Compound & Symmetry & Theory & Result \\
\hline
Ti₆C₅ & C2/m, no. 12 & r²SCAN & plasma energy in r2SCAN 3.46 eV; resistivity at 300 K of a square wire 8 nm wide in r2SCAN 28.6 μΩ cm; phonon-limited resistivity at 77 K by Ziman's formula in r2SCAN 0.55 μΩ cm; Drude lifetime of the electrons at 300 K in r2SCAN 25.2 fs; rise of the phonon-limited resistivity with temperature at 300 K in r2SCAN 0.543 % per K; ratio of the highest to the lowest resistivity by direction 1.35 \\
Ac₄N₃ & R3̄m, no. 166 & the bands' velocities (r2SCAN, with PBEsol's spin-orbit correction) & plasma energy in r2SCAN 2.82 eV \\
Ti₄BN₂ & Cmcm, no. 63 & r²SCAN & plasma energy in r2SCAN 2.88 eV; resistivity at 300 K of a square wire 8 nm wide in r2SCAN 42.9 μΩ cm; phonon-limited resistivity at 77 K by Ziman's formula in r2SCAN 2.58 μΩ cm; Drude lifetime of the electrons at 300 K in r2SCAN 15.0 fs; rise of the phonon-limited resistivity with temperature at 300 K in r2SCAN 0.459 % per K; ratio of the highest to the lowest resistivity by direction in r2SCAN 1.80 \\
Ta₄W₃Ru & Pmmm, no. 47 & the bands' velocities (r2SCAN, with PBEsol's spin-orbit correction) & plasma energy in r2SCAN 5.42 eV \\
Y2IrZn & P21/m & r²SCAN & plasma energy in r2SCAN 3.49 eV; resistivity at 300 K of a square wire 8 nm wide in r2SCAN 44.6 μΩ cm; phonon-limited resistivity at 77 K by Ziman's formula 9.52 μΩ cm; Drude lifetime of the electrons at 300 K in r2SCAN 8.4 fs; rise of the phonon-limited resistivity with temperature at 300 K in r2SCAN 0.347 % per K; ratio of the highest to the lowest resistivity by direction in r2SCAN 2.49 \\
Ti₂Nb₂C₃ & C2/m, no. 12 & r²SCAN & plasma energy in r2SCAN 3.25 eV; resistivity at 300 K of a square wire 8 nm wide in r2SCAN 33.7 μΩ cm; phonon-limited resistivity at 77 K by Ziman's formula in r2SCAN 2.26 μΩ cm; Drude lifetime of the electrons at 300 K 16.7 fs; rise of the phonon-limited resistivity with temperature at 300 K in r2SCAN 0.460 % per K; ratio of the highest to the lowest resistivity by direction in r2SCAN 1.94 \\
rock-salt yttrium monoantimonide & - & the bands' velocities (r2SCAN, with PBEsol's spin-orbit correction) & plasma energy in r2SCAN 2.05 eV \\
ordered TiGe₀.₇₅Si₀.₂₅ & P2₁/m, no. 11 & r²SCAN & plasma energy in r2SCAN 2.02 eV; resistivity at 300 K of a square wire 8 nm wide in r2SCAN 72.8 μΩ cm; phonon-limited resistivity at 77 K by Ziman's formula in r2SCAN 3.17 μΩ cm; Drude lifetime of the electrons at 300 K in r2SCAN 38.6 fs; rise of the phonon-limited resistivity with temperature at 300 K in r2SCAN 0.394 % per K; ratio of the highest to the lowest resistivity by direction in r2SCAN 1.09 \\
Ni₃RhSi₄ & Pmn2₁, no. 31 & r²SCAN & plasma energy in r2SCAN 3.91 eV; resistivity at 300 K of a square wire 8 nm wide in r2SCAN 24.6 μΩ cm; phonon-limited resistivity at 77 K by Ziman's formula 4.43 μΩ cm; Drude lifetime of the electrons at 300 K in r2SCAN 11.4 fs; rise of the phonon-limited resistivity with temperature at 300 K in r2SCAN 0.369 % per K; ratio of the highest to the lowest resistivity by direction in r2SCAN 3.12 \\
Lu₃Ni₆Al₂ & Im3̄m, no. 229 & r²SCAN & plasma energy in r2SCAN 2.44 eV; resistivity at 300 K of a square wire 8 nm wide in r2SCAN 78.4 μΩ cm; phonon-limited resistivity at 77 K by Ziman's formula in r2SCAN 5.92 μΩ cm; Drude lifetime of the electrons at 300 K 19.7 fs; rise of the phonon-limited resistivity with temperature at 300 K in r2SCAN 0.371 % per K; ratio of the highest to the lowest resistivity by direction in r2SCAN 1.00 \\
Ho3Cu4Ge4 & Immm & r²SCAN & plasma energy in r2SCAN 3.26 eV; resistivity at 300 K of a square wire 8 nm wide in r2SCAN 31.2 μΩ cm; phonon-limited resistivity at 77 K by Ziman's formula in r2SCAN 3.51 μΩ cm; Drude lifetime of the electrons at 300 K in r2SCAN 22.7 fs; rise of the phonon-limited resistivity with temperature at 300 K in r2SCAN 0.356 % per K; ratio of the highest to the lowest resistivity by direction 2.43 \\
HfTi2N & Cmmm & r²SCAN & plasma energy in r2SCAN 3.59 eV; resistivity at 300 K of a square wire 8 nm wide in r2SCAN 34.4 μΩ cm; phonon-limited resistivity at 77 K by Ziman's formula in r2SCAN 2.34 μΩ cm; Drude lifetime of the electrons at 300 K in r2SCAN 17.9 fs; rise of the phonon-limited resistivity with temperature at 300 K in r2SCAN 0.419 % per K; ratio of the highest to the lowest resistivity by direction in r2SCAN 1.67 \\
Li₆Mg₃Ga & P2₁/m, no. 11 & r²SCAN & plasma energy in r2SCAN 5.05 eV; resistivity at 300 K of a square wire 8 nm wide in r2SCAN 26.6 μΩ cm; phonon-limited resistivity at 77 K by Ziman's formula in r2SCAN 3.69 μΩ cm; Drude lifetime of the electrons at 300 K in r2SCAN 8.8 fs; rise of the phonon-limited resistivity with temperature at 300 K in r2SCAN 0.368 % per K; ratio of the highest to the lowest resistivity by direction in r2SCAN 1.76 \\
Sm2Pd4Ga3 & Cmce & r²SCAN & plasma energy in r2SCAN 3.09 eV; resistivity at 300 K of a square wire 8 nm wide in r2SCAN 109.6 μΩ cm; phonon-limited resistivity at 77 K by Ziman's formula in r2SCAN 19.29 μΩ cm; Drude lifetime of the electrons at 300 K in r2SCAN 5.5 fs; rise of the phonon-limited resistivity with temperature at 300 K in r2SCAN 0.345 % per K; ratio of the highest to the lowest resistivity by direction in r2SCAN 1.13 \\
Th2NiIr & P21/m & r²SCAN & plasma energy in r2SCAN 5.08 eV; resistivity at 300 K of a square wire 8 nm wide in r2SCAN 24.4 μΩ cm; phonon-limited resistivity at 77 K by Ziman's formula in r2SCAN 3.43 μΩ cm; Drude lifetime of the electrons at 300 K in r2SCAN 11.8 fs; rise of the phonon-limited resistivity with temperature at 300 K in r2SCAN 0.343 % per K; ratio of the highest to the lowest resistivity by direction 1.60 \\
LiPdBi2 & P-3m1 & the bands' velocities (r2SCAN, with PBEsol's spin-orbit correction) & plasma energy in r2SCAN 4.65 eV \\